Simulation summary

HfZrO$_{4}$ (#7), gallium–lanthanum complex (Ga$_\text{Hf}$–La$_\text{Zr}$), alloy with ordered site occupancy by PBE0 (remark: the host may rearrange around Ga_Hf–La_Zr(0)) → association energy for Ga$_\text{Hf}^{×}$ + La$_\text{Zr}^{×}$ ⇌ (Ga$_\text{Hf}$-La$_\text{Zr}$)$^{×}$ (positive means attraction) 1.46 eV
Cu$_{2}$InGaTe$_{2}$Se$_{2}$ (#5), magnesium at the gallium position (Mg$_\text{Ga}$) by r²SCAN+rVV10 with HSE06 band edges → acceptor level (0/-) above E$_{v}$ 0.03 eV, acceptor level (0/-) below E$_{c}$ 0.94 eV
Tl$_{2}$Te$_{3}$(001) surface (#15), terminated by Te over Tl, from the bulk band edges by HSE06 → CBM depth below vacuum 3.70 eV
NbSeCl$_{3}$ (#13), sulfur at the chlorine position (S$_\text{Cl}$), 4g (0.25, 0.05, 0.8) by HSE06 → acceptor level (0/-) above E$_{v}$ 0.91 eV, acceptor level (0/-) below E$_{c}$ 0.90 eV
Nb$_{15}$MoO$_{41}$(10$\bar{1}$) surface (#5), terminated by O over Nb (out of NbO$_{2}$), O, O (out of NbO), Nb (out of NbO), O, O (out of NbO), O, Nb (out of NbO), O, 2 O (out of NbO$_{2}$) and Nb by r²SCAN → isotropic part of the surface stress tensor (positive for tension) 1.7 N/m
γ-Ba$_{4}$Ta$_{2}$O$_{9}$(10$\bar{1}$0) surface (#176), terminated by 2 Ba (out of Ba$_{2}$Ta$_{2}$) over 2 O, O, O, 2 Ta (out of Ba$_{2}$Ta$_{2}$) and 2 O, from the bulk band edges by r²SCAN → valence band maximum below the vacuum level 4.11 eV
α-Al$_{2}$O$_{3}$ (#167), oxygen interstitial (O$_\text{i}$) by r²SCAN with HSE06 band edges (remark: further charges may be stable) → donor level (+/0) above E$_{v}$ 1.24 eV, donor level (+/0) below E$_{c}$ 6.85 eV, transition level (0/2-) above E$_{v}$ 4.32 eV, transition level (0/2-) below E$_{c}$ 3.77 eV
Sc0.233Y0.767S (Fm-3m), random alloy by r²SCAN → ΔE$_{f}$ -2.21 eV per atom
Re3S4Br (P21/c), (001) surface, ending in S over ReS2, from the bulk band edges by HSE06 → valence band maximum below the vacuum level 6.49 eV
Cs$_{4}$TlSbCl$_{12}$(112) surface (#141), terminated by Cs$_{2}$Cl$_{6}$ over TlSb by r²SCAN+rVV10 → perpendicular relaxation of the outermost chlorine atoms away from the slab's central plane 0.00 Å
Ga3Al2P3S3 (Pmm2), P on S's site, site 2h at 0.5 0.34 0.73 by r²SCAN with HSE06 band edges (remark: further charges may be stable) → acceptor level (0/-) above E$_{v}$ 0.96 eV, acceptor level (0/-) below E$_{c}$ 1.71 eV
KErW$_{2}$O$_{8}$(021) surface (#15), terminated by O (out of 3 O) over O, K, 2 O (out of 3 O) and W$_{2}$O, from the bulk band edges by r²SCAN (remark: 4f levels left out) → valence band maximum below the vacuum level 7.64 eV
Cr$_{0.5}$Nb$_{0.5}$Si$_{2}$ (#180), chemically disordered alloy by r²SCAN → mean magnitude of m$_{s}$(Cr) inside atomic spheres 0.51 Bohr magnetons
Ga$_{0.5}$In$_{0.5}$Se (#160), chemically disordered alloy by r²SCAN+rVV10 → E$_{mix}$ 14.1 meV/atom, ΔH$_{mix}$/[x(1 − x)] 0.113 eV per shared site, ρ 5.27 g cm⁻³, relative volume deviation from Vegard's law 0.3 %
Ca$_{5}$Si$_{2}$N$_{6}$ (#12), thulium at the calcium position (Tm$_\text{Ca}$), Wyckoff position 4i (0.09, 0, 0.71), at the chemical potential limit that most favours the defect by r²SCAN with HSE06 band edges (remark: further charges may be stable) → formation energy in the +1 charge state with the Fermi level at the valence band maximum -1.50 eV
gamma-LiIO$_{3}$(110) surface, terminated by O over I and O, from the bulk band edges by HSE06 → valence band maximum below the vacuum level 6.70 eV